Computed values

We ran HSE06 on Zn4AsPN6 (#8) and found that its formation energy from the elements is -0.24 eV per atom.